Q: What does GGA-PBEsol give for a sheet of Hf3ZrSeS7 (remark: doubtful: it includes the strain energy of another functional's geometry)?
A: The energy of mixing from Hf3ZrS8 and Hf3ZrSe8 as such sheets is 0.801 meV/atom.

Task: estimate the GGA-PBEsol result for a sheet of ZrHf3Se5S3 (remark: doubtful: it includes the strain energy of another functional's geometry).
Answer: energy of mixing from Hf3ZrS8 and Hf3ZrSe8 as such sheets -0.190 meV/atom